Calculated properties

* Mg3S2Se (space group Immm), (010) surface, 7.9 Å film: HISS ionization potential 5.81 eV